{"formula": "one Mn atom on free-standing monolayer 1H-TaS2 with one S vacancy in the upper face", "xc": "r2SCAN+rVV10 on rev-vdW-DF2 geometries", "remark": "this method missed its lab check; noisy, as this method makes the sheet falsely magnetic", "binding energy (at its deepest site, against the free atom, positive if bound) [eV]": 3.07, "energy relative to the free atom (at the transition state for passing through) [eV]": -0.08, "energy relative to an adatom on the pristine sheet (at its deepest site) [eV]": 0.28, "energy relative to an adatom on the pristine sheet (at the transition state for passing through) [eV]": 3.27}
{"formula": "4H-silicon carbide", "sg": "P63mc, No. 186", "case": "complex formed by a C vacancy and a F-on-C substitution, minimum-energy configuration at every charge state", "xc": "r²SCAN", "remark": "not checked against measurements", "lowest principal value of the elastic dipole (positive if it expands the crystal) (charge -1, Fermi level at the valence band top) [eV]": -2.6, "middle principal value of the elastic dipole (positive if it expands the crystal) (charge -1, Fermi level at the valence band top) [eV]": 5.8, "highest principal value of the elastic dipole (positive if it expands the crystal) (charge -1, Fermi level at the valence band top) [eV]": 15.3}
{"formula": "gaseous ZnEt(SMe)", "case": "name: ethyl(methanethiolato)zinc", "xc": "ωB97M-V//ωB97X-D3(BJ)", "S 3p share of the orbital emptied by vertical ionization [%]": 91, "H 1s share of the orbital emptied by vertical ionization [%]": 5, "root-mean-square radius of the orbital emptied by vertical ionization [Å]": 1.5}
{"formula": "the gas-phase protolysis TaCl5 + CH3CH(CH3)OH → Ta(CH3CH(CH3)O)Cl4 + HCl", "xc": "ωB97X-D3(BJ)", "Ta-Cl distance (reacting bond in the first reactant) [Å]": 2.27, "Ta-Cl Mayer bond order (reacting bond in the first reactant)": 1.22, "Hirshfeld charge on the Ta in the first reactant [e]": 0.61, "H-O distance (reacting bond in the second reactant) [Å]": 0.96, "H-O Mayer bond order (reacting bond in the second reactant)": 0.98}
{"formula": "amorphous In-Ga-Zn oxide (In:Ga:Zn = 1:2:1)", "case": "Zn atom (bonded to 4 O; to 5 O without the defect; 2.34 Å from the defect) at an O vacancy holding two H (charge +2; as one H on metal and a hydroxyl; the missing O was bonded to 1 In, 2 Ga and 1 Zn; nearest metals Ga at 1.7 Å, Ga at 2.2 Å, In at 2.4 Å, Zn at 2.5 Å and Zn at 3.6 Å)", "xc": "r²SCAN", "remark": "such values missed their lab check; a learned potential made the glass", "quadrupole coupling C_Q of ⁶⁷Zn [MHz]": 25.0, "field-gradient asymmetry η": 0.79}
{"formula": "the gas-phase ligand exchange WF6 + Al(CH3)2Cl → WClF5 + Al(CH3)2F", "xc": "transition-state theory with Eckart tunneling on PBE0-D3(BJ)//ωB97X-D3(BJ) (ωB97X-V for some structures)", "remark": "not checked against measurements", "log10 of the rate constant in cm³ molecule⁻¹ s⁻¹ (100 °C, high-pressure limit)": -19.1, "log10 of the rate constant in cm³ molecule⁻¹ s⁻¹ (200 °C, high-pressure limit)": -18.1, "log10 of the rate constant in cm³ molecule⁻¹ s⁻¹ (300 °C, high-pressure limit)": -17.5, "log10 of the rate constant in cm³ molecule⁻¹ s⁻¹ (400 °C, high-pressure limit)": -17.0}
{"formula": "baddeleyite (zirconia)", "case": "complex formed by interstitial H and a C-on-O substitution, minimum-energy configuration at every charge state", "xc": "r²SCAN", "remark": "not checked against measurements", "transition level above valence band (+3/+1) [eV]": 1.87, "pressure coefficient of the transition level's height above the valence band (+3/+1) [meV/GPa]": -32, "pressure coefficient of the transition level's depth below the conduction band (+3/+1) [meV/GPa]": 33}
{"formula": "am-Ga2O3", "case": "O atom (bonded to 3 Ga; 3.03 Å from the defect) at an O vacancy (charge 0; the missing O was bonded to 3 Ga; nearest metals Ga at 1.6 Å, Ga at 1.6 Å, Ga at 1.9 Å, Ga at 3.4 Å and Ga at 3.5 Å)", "xc": "HSE06 on r2SCAN geometries", "remark": "such values missed their lab check; a learned potential made the glass", "quadrupole coupling C_Q of ¹⁷O [MHz]": 5.22}
{"formula": "MoO(NH3)(OH)_ads → MoO(NH3)_ads + OH_ads on Mo2N(001) (β phase, Mo/N surface termination)", "xc": "r2SCAN+rVV10//rev-vdW-DF2", "remark": "the same calculation in rev-vdW-DF2 missed its lab check; the top lies below the separated reactants or products", "activation barrier from the adsorbed reactant [eV]": 1.05}
{"formula": "breakdown of CH3C(O)2CHC(C)O already adsorbed on ruthenium (10-11) into CH3C(CH)(O)O* and CCO*", "xc": "r2SCAN+rVV10//rev-vdW-DF2", "remark": "the same calculation in rev-vdW-DF2 missed its lab check", "activation barrier from the adsorbed reactant [eV]": 1.32}
{"formula": "alpha-aluminum fluoride", "case": "In-on-Al substitution", "xc": "DD-RSH-CAM", "remark": "the host's gap may be too wide", "transition level above valence band (0/-2) [eV]": 12.88, "transition level below conduction band (0/-2) [eV]": 2.64}
{"formula": "dissociative electron attachment to gas-phase RuO2F yielding O⁻ and RuOF", "xc": "r2SCAN-D4//ωB97X-D3(BJ)", "remark": "not checked against measurements; a ground state's spin is unsure", "thermochemical threshold energy at 0 K [eV]": 3.87}
{"formula": "WC (tungsten carbide)", "sg": "P-6m2, No. 187", "case": "random vacancies on the W sublattice, 12% of W sites, equivalent to 5.9 per 100 total lattice sites", "xc": "LDA on PBEsol geometries", "remark": "some light atoms bonded to each other", "density of states at the Fermi level [states/(eV atom)]": 0.29}
{"formula": "O-vacancy defect in a-In-Ga-Zn-O of metal composition In:Ga:Zn = 3:1:1 (atomic)", "case": "sample-averaged", "xc": "DD-PBE0 + transition-state theory with r2SCAN prefactors", "remark": "a learned potential made the glass; not checked against measurements", "log10 of the defect's diffusivity in cm²/s (at 100 °C, Fermi level at the conduction band minimum, with trapping at charge 0)": -20.4, "log10 of the defect's diffusivity in cm²/s (at 200 °C, Fermi level at the conduction band minimum, with trapping at charge 0)": -16.2, "log10 of the defect's diffusivity in cm²/s (at 300 °C, Fermi level at the conduction band minimum, with trapping at charge 0)": -13.6, "log10 of the defect's diffusivity in cm²/s (at 400 °C, Fermi level at the conduction band minimum, with trapping at charge 0)": -11.7}
{"formula": "the aqueous cleavage of the Si-N bond of Si(NH2)F2-NHSiH3 (a cluster model of silicon nitride) by acid hydrolysis with H3O⁺", "case": "3 further explicit waters, etchant at 1 mol/L, associative path", "xc": "DLPNO-CCSD(T)/CBS//B3LYP-D4 plus ωB97M-V/SMD solvation", "remark": "this method missed its lab check; in ωB97M-V/SMD it lies below a neighboring minimum, so is no barrier from that side", "Gibbs energy of the second transition state relative to the separated reactants (H transfer, 25 °C) [kJ/mol]": -8.1}
{"formula": "atomic chlorine on the nickel/silicon-terminated (111) face of NiSi precovered with silicon at 13.0 atoms/nm²", "case": "1.16 nm² surface supercell", "xc": "optB88-vdW//rev-vdW-DF2", "remark": "the same calculation in rev-vdW-DF2 missed its lab check on clean surfaces", "adsorption energy (negative if bound) [eV]": -3.65, "change in adsorption energy from the clean surface (positive if weaker) [eV]": 0.16}
{"formula": "surface-bound CH3I on silicon-terminated Mo3Si(110)", "xc": "detailed balance with unit sticking on optB88-vdW//rev-vdW-DF2", "remark": "the same calculation in rev-vdW-DF2 missed its lab check on binding energies", "log10 of the desorption rate constant in s⁻¹ (200 °C)": 7.6, "log10 of the desorption rate constant in s⁻¹ (300 °C)": 8.9, "log10 of the desorption rate constant in s⁻¹ (400 °C)": 9.7}
{"formula": "gas-phase dissociative electron attachment e⁻ + SbCl2(OMe) → SbCl(OMe) + Cl⁻", "xc": "CCSD(T)//ωB97X-D3(BJ)", "remark": "not checked against measurements", "thermochemical threshold energy at 0 K [eV]": 0.04}
{"formula": "wurtzite GaN with La on 16.7% of the cation sites", "case": "stress-free, one quasi-random Ga40La8N48 cell", "xc": "GGA-PBEsol", "remark": "not checked against measurements", "static permittivity perpendicular to c (at fixed strain)": 13.45, "static permittivity along c (at fixed strain)": 15.40}
{"formula": "Mo/o-Hf0.5Zr0.5O2/Mo stack in short circuit ((001)-oriented Pca2_1 film, (110)-oriented metal)", "case": "8-cation-layer monodomain film, cation-ordered, biaxially strained by +1%, sharp interfaces, bcc Mo electrodes strained to the film lattice, P referenced to cubic fluorite", "xc": "r2SCAN+rVV10", "remark": "not checked against measurements", "out-of-plane zero-field polarization of the structure in the film's middle (counted from cubic fluorite) [μC/cm²]": 49.1, "electric displacement field in the film's middle [μC/cm²]": 48.1, "out-of-plane strain in the film's middle (relative to the bulk at the same in-plane lattice) [%]": -0.1, "mean out-of-plane polar cation-anion offset in the bulk [Å]": 0.28}
{"formula": "amorphous oxide of In and Zn in the atomic ratio 1:1", "case": "In atom (bonded to 6 O; 3.18 Å from the defect) at an O vacancy holding two H (charge +2; as one H on metal and a hydroxyl; the missing O was bonded to 2 In and 1 Zn; nearest metals Zn at 1.9 Å, In at 2.0 Å, In at 2.3 Å, In at 3.2 Å and In at 3.4 Å)", "xc": "LAK on r2SCAN geometries", "remark": "such values missed their lab check, which had only other elements; a learned potential made the glass", "quadrupole coupling C_Q of ¹¹⁵In [MHz]": -268}
{"formula": "Cd3Lu", "sg": "Cmcm, No. 63", "case": "r2SCAN-relaxed structure, c < a < b", "xc": "HSE06 + Boltzmann transport with a constant mean free path", "remark": "the same calculation in r2SCAN missed its lab check; the mean Hall coefficient's sign depends on the scattering that is assumed", "apparent carrier density from the size of the mean Hall coefficient at 295 K [×10²² cm⁻³]": 46.4, "Hall mobility at 295 K per nm of mean free path [cm²/(V s)]": 0.0860}
{"formula": "Ge(100)-(2×1), with one H on each dimer atom", "case": "gain peak (mostly the Ge-H stretch of GeH bonded to three Ge) in the infrared difference spectrum (after less before, reacting groups only, field normal to the surface, 20 cm-1 line width) of the step Ge-H* + MoO2Cl2 → Ge-MoO2Cl* + HCl, 1.3 nm² cell", "xc": "r2SCAN+rVV10", "remark": "not checked against measurements; this method's intensities are noisy on Si and Ge, and weak ones by twofold or more; the product may have lower forms", "infrared intensity gained (per cell, as that of one line of the same height) [km/mol]": 16}
{"formula": "indium-doped Si3Ge (P-4m2) containing 2.5×10²⁰ cm⁻³ of substitutional In_Si (0.694% of that sublattice)", "case": "ordered alloy, periodic array of neutral dopants, site beside 2 Si and 2 Ge, at the undoped r2SCAN lattice, site symmetry mm2, no spin-orbit coupling", "xc": "r²SCAN", "remark": "the same calculation in HSE06 missed its lab check; another form is close in energy, and other methods may prefer it", "optical effective mass of the holes [m_e]": 0.336, "unscreened plasma energy [eV]": 1.01}